V2W3N5 (P-6m2), +2.4% uniaxial strain along [0001]; GGA-PBE; volume 9.9 Å³/atom
HgSnS2 (P-6m2); r²SCAN; density of states within about 0.2 eV of the Fermi level 0.171 states/eV per atom
tetragonal KMgScN2 (P-4m2), uniaxial [001] strain of +1.6%; AM05; lowest optical phonon at the zone centre (negative if imaginary) 53.49 cm⁻¹
trigonal HgZnSSe (P3m1); PET-OMAD-S (machine-learned potential); volume 23.7 Å³/atom
monoclinic In3Cu5O4 (C2/m); GGA-PBEsol; density of states within about 0.4 eV of the Fermi level 0.244 states/eV per atom
tetragonal RuFe2Pd (P4/mmm), at 4 GPa; r²SCAN (remark: doubtful); volume 13.4 Å³/atom
ordered GeS0.5Se0.5, 2D sheet; r²SCAN; calculated smallest direct gap 1.290 eV
cubic perovskite SrNbO3; PET-MAD-S 1.6 (machine-learned potential); lowest optical phonon at the zone centre (negative if imaginary) 91.64 cm⁻¹